First-principles data

| formula | space group | case | functional | remark | result |
|---|---|---|---|---|---|
| the gas-phase dissociative electron attachment e⁻ + P(OMe)3 → P(OMe)2⁻ + OCH3 | - | - | r²SCAN-D4//ωB97X-D3(BJ) | not checked against measurements | 0 K thermochemical limit for the reaction 3.19 eV |
| surface reaction cyclo[SiSiSi](ads) → SiSiSi(ads) on Ru(101̄5) | - | - | rev-vdW-DF2 | this method missed its lab check; an adsorbate's atoms are at most weakly bonded to each other | barrier height from the adsorbed reactant to the transition state 0.97 eV |
| gas-phase dissociation Ga(C5Me5)Me2⁻ (rearranged) → Ga(C5Me5)Me⁻ (rearranged) + CH3 | - | - | ωB97M-V//ωB97X-D3(BJ) | not checked against measurements | energy of dissociation at 0 K 1.61 eV |
| Al3Sc | Pm-3m | La on Sc's site | DFT (r2SCAN) | - | partial charge on lanthanum from Bader analysis 0.57 e; μ(La) 0.0 μ_B; trace of the relaxation volume tensor 17.7 Å³; shortest lanthanum-aluminum distance 2.98 angstrom |
| Si | - | manganese at an interstitial site, total magnetization (μB): 5 for q = +2, 4 for q = +1 | hybrid DFT (HSE06) | such values missed their lab check | emission linewidth at 0 K for hole capture by the +1 charge state 0.12 eV |
| Cl_ad on Ni(111) | - | - | detailed balance with unit sticking on rev-vdW-DF2 | this method missed its lab check on binding energies | log10(k_des/s⁻¹) at 200 °C -24.0; log10(k_des/s⁻¹) at 300 °C -17.3; log10(k_des/s⁻¹) at 400 °C -12.6 |
| an O vacancy with added 2 H near the interface of nitrided SiO2 on the polar faces of 4H-SiC | - | 0.9 Å into the amorphous SiO2 from interface 1, the Si face, (0001), of 4H-SiC against nitrided SiO2 | hybrid DFT (HSE06) | one site in one model | total spin magnetic moment (q = +1) 1 μ_B; maximum on-site spin moment from Hirshfeld partitioning, on C, charge state +1 0.65 μ_B |
| hydroxylated α-Al2O3(0001), with 15.3 bridging OH per nm² | - | band of the bend of OH bonded to two Al (the 3rd highest in wavenumber of 3 such; 2 modes per cell) at the reacting site before the step O-H* + O-HfCl3* → (O)2HfCl2* + HCl (earlier: HfCl4 binds at O-H and loses Cl as HCl), 1.4 nm² cell | r²SCAN+rVV10 | not checked against measurements; less sure, as it couples to atoms that were held | per-cell infrared absorption intensity for light polarized normal to the surface 1.5 km/mol |
| the (50-52) twin boundary in WC-type WC | - | - | DFT (r2SCAN) | - | shortest C-C contact 1.45 angstrom; shortest carbon-tungsten distance 2.10 angstrom; shortest W-W contact 2.64 angstrom |
| c-BN | - | antimony substitutional on boron, q = +2, n_def = 1 × 10²⁰ cm⁻³, no scattering by free carriers | r²SCAN + T-matrix and Boltzmann transport | this method missed its lab check on dopants that give free carriers; the defect's scattering is probably a little low | relative decrease in lattice thermal conductivity κL at room temperature 64 %; increase in inverse thermal conductivity at room temperature 2.1 m K/kW |
| TiN(100) (clean surface) | - | reaction [C2H5O]* + Ru(PhEt)(Et-chd) → [C2H5O]Ru(PhEt)* + Et-chd (Ru(PhEt)(Et-chd) = (1-ethyl-1,4-cyclohexadiene)(ethylbenzene)ruthenium) at a full inhibitor layer of ethanol (bound by EtOH → C2H5O* + ½ H2; 6.7 per nm²), less one molecule per cell,, 10 Pa gas pressure, 1.78 nm² cell | transition-state theory on r²SCAN+rVV10 | not checked against measurements; from a constrained structure, not a true saddle; with estimated vibrations | base-10 logarithm of the reactive sticking coefficient, 250 °C -38.2 |
| N dangling bond (backed by two Si) with Se in place of the N near the interface of SiO2 on Si3N4 | - | 6.0 Å from interface 2 on the amorphous Si₃N₄ side | HISS | one site in one model; shallow levels aren't counted | most stable defect charge state with the Fermi energy at the amorphous Si₃N₄ valence-band edge 2 e; stable charge state with the Fermi level at the conduction band minimum of a-Si₃N₄ 0.00 e |
| NiSi | #62 | freestanding 0.67 nm thick membrane with (010) surface orientation, made, 4 monolayers, 300 K, transport along [100] | DFT (r2SCAN) | not checked against measurements | width-normalised Sharvin conductance GSh/W 5.88 G₀/nm; ballistic conductance per unit cross-sectional area 0.682 ×10¹⁵ S/m²; bulk-normalized ballistic conductance per area 1.05; σ/σ_bulk (same constant τ) 0.670 |
| Hf-doped wurtzite Al₀.₇₅Sc₀.₂₅N with Hf on 6.25% of cation sites and charge-compensating vacancies on 2.08% of cation sites | - | film orientation (0001), +1% biaxial strain, single quasi-random Al₃₂Sc₁₂Hf₃N₄₈ supercell, mono-domain | DFT (r2SCAN) | not checked against measurements | e33 2.89 C m⁻²; e31 -0.61 C m⁻²; e15 -0.14 C m⁻²; effective e31 of a clamped film -2.38 C m⁻² |
| breakup of surface-bound CH₂CC into an adsorbed CHCC fragment and one hydrogen adatom on the scandium/silicon-terminated (010) face of ScSi (c the shortest axis, b the longest) | - | - | RPBE//rev-vdW-DF2 | not checked against measurements; the program warned about an electronic state | reaction energy with each species adsorbed separately 0.29 eV |
| reaction SiC* → C* + Si* on Si-terminated TaSi2(10-12) | - | - | harmonic transition-state theory on rev-vdW-DF2 | this method missed its lab check on barriers; the surface itself rearranges; the saddle has no imaginary mode on a rigid slab | log10 kb (s⁻¹ per site, unit coverages) at 300 °C 10.5 |